DFT results

## magnesium oxide, Co diffusing interstitially, path: the lowest for long-range travel, charge +1
HSE06 results
remark: a rival form or path lies close; not checked against measurements
pressure derivative of the migration barrier, dE_m/dP: 0.6 Å3

## zinc selenide, Li–vacancy defect pair (Li_Zn–V_Se), ground-state configuration in each charge state
r2SCAN results
remark: not checked against measurements
lowest of the three principal elastic dipole components, charge +1, Fermi level pinned to the VBM (positive = lattice dilation): 5.5 eV
intermediate principal value of the force dipole tensor (elastic dipole, positive for dilation of the crystal) in the +1 charge state, E_F at the valence band top: 7.9 eV
maximum eigenvalue of the elastic dipole tensor P_ij for q = +1 and E_F = E_VBM (positive = expansive): 7.9 eV

## osmium (P63/mmc, No. 194), C diffusing interstitially, fastest direction: [001]
r2SCAN+rVV10 + harmonic transition-state theory on rescaled r2SCAN geometries and vibrations results
remark: the same calculation in r2SCAN missed its lab check on diffusivities
log10 of the diffusion coefficient in m²/s at 100 °C: -25.5
log10 of the diffusion coefficient in m²/s at 400 °C: -16.9
log10 of the diffusion coefficient in m²/s at 800 °C: -13.0
activation energy for diffusion from the Arrhenius slope at 400 °C: 1.42 eV
log10 D_0 (D_0 in m²/s, T = 400 °C): -6.3

## Br-for-OH exchanged AlN(10-10) at 4.3 per nm², with one OH on each top Al and one H on each top N before the exchange, A = 0.93 nm² per surface cell
r2SCAN+rVV10 results
remark: the starting surface has a lower form
avg. Bader partial charge, added Br on 1 Al: -0.79 e
mean Br-Al bond length for added Br bonded to 1 Al: 2.304 Å

## gas-phase dissociative electron capture by [Pt(CO)2(py)] producing [Pt(CO)2]⁻ and neutral pyridine, py: pyridine
r2SCAN-D4//ωB97X-D3(BJ) results
remark: not checked against measurements
thermochemical threshold E_th(0 K): -0.41 eV

## gas-phase protolysis Ni(CH2CHCH2)Cp + HBr → NiCpBr + CH3CHCH2
PBE0-D3(BJ)//ωB97X-D3(BJ) results
remark: the same calculation in ωB97M-V missed its lab check on transition metals' reaction enthalpies
enthalpy of reaction at 298 K: -91.4 kJ/mol

## a-InZnO (In:Zn = 1:1), In atom (bonded to 6 O at 2.12 to 2.26 Å), defect-free, melt-quenched sample 6
LAK on r2SCAN geometries results
remark: such values missed their lab check, which had only other elements; a learned potential made the glass
indium-115 quadrupolar coupling C_Q: -61 MHz

## amorphous Ga-Zn oxide (Ga:Zn = 5:1), O atom (neighbours Ga at 1.88 Å (which has 5 O), Ga at 1.91 Å (3 O), Ga at 1.99 Å (6 O); 3.51 Å from the defect) at an O vacancy holding one H (charge 0; as H on metal; the missing O was bonded to 3 Ga; nearest metals Ga at 2.0 Å, Ga at 2.0 Å, Ga at 2.1 Å, Ga at 3.2 Å and Ga at 3.4 Å)
HSE06 on r2SCAN geometries results
remark: a learned potential made the glass; it may ionize in a larger cell; this form is never the stable one in HSE06
integrated s spin density within the atom's PAW sphere: 0.012 electrons
atomic p spin population (PAW sphere): 0.040 electrons

## aqueous reaction HF + C2H8O2Si2 (SMILES O[Si]1(O)C[SiH2]C1) → SiF(OH)2(CH2SiH2CH3), non-ionized species at 1 mol·L⁻¹ in pure water, solvent not modeled explicitly
ωB97M-V/C-PCM//B3LYP-D4 results
remark: checked against only a few measurements
free-energy change ΔG from reactants to products at 25 °C: -191.4 kJ/mol

## Li on W's site in amorphous W2C, mean over sites
PBEsol on r2SCAN geometries results
remark: not checked against measurements; a learned potential made the glass; only 2 sites gave a value; sites were chosen for an easy hop of the host's atom
energy gained on bringing a W vacancy from far away to a neighbouring site: -0.50 eV

## initially unpassivated rhodium (111) surface with oxygen adsorbed to an areal density of 4.0 atoms/nm², reaction H2O(g) → O(surface) + H2(g), A = 0.75 nm² per surface cell
rev-vdW-DF2//r2SCAN+rVV10 results
remark: r2SCAN+rVV10 missed its lab check; r2SCAN+rVV10's magnetism here may be an artefact
coverage-averaged reaction energy, 0 → this coverage: 0.24 eV

## HZO (Pc, No. 7), Co atom occupying a Hf lattice site (Co_Hf), polar orthorhombic phase, Hf and Zr in alternate (001) planes, charge -3, spin 1, about C1 symmetry, nucleus: Co with 3 O at 2.02 to 2.09 Å, part of the defect and with the most spin
DD-PBE0 on HSE06 geometries results
remark: transition-metal guests' couplings missed their lab check; the orbital term is left out, and may be large
A_iso(⁵⁹Co): -217 MHz
b(⁵⁹Co) (defined by A_∥ = a + 2b): 25.1 MHz

## zinc oxide, Li–vacancy defect pair (Li_Zn–V_Zn), charge -1, spin 1, about C1 symmetry, nucleus: O with 3 Zn at 2.00 to 2.02 Å, 3.68 Å from the atom with the most spin
r2SCAN on HSE06 geometries results
¹⁷O quadrupole coupling constant: -6.26 MHz
net spin within the atom's Voronoi cell: 0.538 electrons

## zircon-type hafnium silicate, Sn atom occupying a Hf lattice site (Sn_Hf), charge state +1, total spin 1/2, approximate point group C1
HSE06 results
N↑ − N↓ summed over all Hf atoms: -0.02 electrons
N↑ − N↓ summed over all O atoms: 1.03 electrons
N↑ − N↓ summed over all Si atoms: -0.01 electrons
N↑ − N↓ summed over all Sn atoms: 0.00 electrons

## C diffusion in fcc Ir along the Σ3 (111) symmetric tilt grain boundary with tilt axis [1-10]
r2SCAN results
remark: this method missed its lab check
activation energy for diffusion along [1-10] (including any defect formation energy): 1.20 eV
activation energy for diffusion along [11-2] (including any defect formation energy): 1.20 eV
minimum activation energy over directions, referenced to bulk diffusion: -0.34 eV
activation enthalpy of s·δ·D_gb relative to volume diffusion, lowest-energy direction: -0.32 eV

## amorphous Ga-Zn oxide (Ga:Zn = 1:1), O atom (bonded to 2 Ga and 2 Zn; 3.15 Å from the defect) at interstitial H (charge -1; as H on metal; nearest metals Ga at 1.6 Å, Ga at 2.5 Å, Zn at 2.7 Å, Ga at 2.8 Å and Zn at 3.0 Å)
r2SCAN results
remark: such values missed their lab check; a learned potential made the glass; usually not the lowest form at this charge; includes a lasting rearrangement of the glass
oxygen-17 quadrupolar coupling C_Q: -2.79 MHz
EFG asymmetry parameter η: 0.69

## the product complex of the gas-phase ligand exchange Ni(tmeda)Cl2 + Al(CH3)3 → Ni(tmeda)(CH3)Cl + Al(CH3)2Cl, triplet; tmeda: tetramethylethylenediamine
PW6B95-D3(BJ)//ωB97X-D3(BJ) (ωB97X-V for some structures) results
remark: not checked against measurements
relative enthalpy ΔH at 298 K (isolated reactants taken as zero): -104.3 kJ/mol

## β-phase Si3N4 (0001) surface with areal densities of 6.0 NH2/nm² and 6.0 NH/nm², band of the rock of CH3 bonded to C (mixed with the rock of CH3 bonded to N; the higher in wavenumber of 2 such; 2 modes per cell) at the reacting site before the step N-Hf(NH2)(NEtMe)2* + NH3 → N-Hf(NH2)2(NEtMe)* + HNEtMe (earlier: Hf(NEtMe)4 binds at N-H and loses NEtMe as HNEtMe, then NH3 replaces the grafted group's NEtMe with NH2, releasing HNEtMe), A_cell = 1.5 nm²
rev-vdW-DF2 results
remark: not checked against measurements
IR intensity per cell with the field normal to the surface: 0.7 km/mol

## Zr–O bond cleavage in Zr(OH)3-OZr(OH)3 (a cluster model of ZrO2) by HF in aqueous solution, 2 added explicit waters, c(etchant) = 1 mol/L, via initial addition of the new group to the metal
LC-ωPBE-D3(BJ)/SMD//B3LYP-D4 results
remark: this method missed its lab check; includes the metal's uptake of water; the metal may hold too few waters; forms with a further bridge, which can be much lower, were left out
free energy of the pre-reaction complex with respect to the isolated reactants at 25 °C: -44.0 kJ/mol
G(TS1) − G(separated reactants) for Zr–F formation at 25 °C: -25.5 kJ/mol
relative Gibbs energy of intermediate 1 (bond intact, new group other than H2O on the metal center, 25 °C, separated reactants = 0): -94.1 kJ/mol
ΔG‡(TS2, H transfer) measured from the separated reactants at 25 °C: -44.1 kJ/mol
relative free energy of the bond-intact second intermediate bearing a new non-aqua ligand on the metal (25 °C, sum of isolated reactants set to zero): -101.8 kJ/mol
Gibbs free energy of TS3 (Zr-O bond cleavage) relative to the separated reactants at 25 °C: -52.1 kJ/mol

## loss of one H atom from adsorbed CH3CH2NHCH3 to the Co/Si-terminated CoSi2(110) surface, leaving CH3CHNHCH3* and H*
RPBE//rev-vdW-DF2 results
activation barrier relative to the adsorbed reactant: 1.23 eV
TS energy vs. gas-phase reactant: 0.80 eV

## reaction Ir(C2H4)2(Cp)* → Ir(C2H4)2* + (Cp)* on Si-terminated IrSi(011) (axes b < a < c)
optB88-vdW//rev-vdW-DF2 results
remark: this method puts whole depositions too far uphill
surface reaction energy ΔE, each adsorbate in its own cell: -1.27 eV

## tantalum nitride (P-62m, No. 189), ε phase, (01-10)[2-1-10] shear, other stress components relaxed
r2SCAN results
Cauchy shear stress τ under 1.4% shear deformation: 2.41 GPa
Cauchy shear stress τ under 3.5% shear deformation: 6.01 GPa
Cauchy shear stress τ under 7% shear deformation: 11.9 GPa
Cauchy shear stress τ under 10.5% shear deformation: 17.6 GPa
Cauchy shear stress τ under 14% shear deformation: 22.8 GPa
Cauchy shear stress τ under 17.5% shear deformation: 27.7 GPa

## rutile SnO2 (P42/mnm), Pt on Sn's site, in its lowest form at each charge
HSE06 results
remark: the supercell may bias an open shell's anisotropy; not checked against measurements
lowest of the three principal elastic dipole components, charge +1, Fermi level pinned to the VBM (positive = lattice dilation): -8.6 eV
intermediate principal value of the force dipole tensor (elastic dipole, positive for dilation of the crystal) in the +1 charge state, E_F at the valence band top: -5.2 eV
maximum eigenvalue of the elastic dipole tensor P_ij for q = +1 and E_F = E_VBM (positive = expansive): -3.8 eV

## Al(CH3)2Cl + PH3 → Al(CH3)(PH2)Cl + CH4 (gas-phase protonolysis)
transition-state theory with Eckart tunneling on ωB97M-V//ωB97X-D3(BJ) results
remark: this method missed its lab check on rates
log10 of the per-collision reaction probability at 100 °C in the high-pressure limit: -19.0
log10 of the per-collision reaction probability at 200 °C in the high-pressure limit: -16.0
log10 of the per-collision reaction probability at 300 °C in the high-pressure limit: -13.9
log10 of the per-collision reaction probability at 400 °C in the high-pressure limit: -12.4